a single B adatom on Mo(110) by DFT (PBEsol) (remark: the same calculation in r2SCAN+rVV10 missed its lab check on barriers) -> hopping diffusion barrier E_hop along the lowest-barrier direction 1.020 eV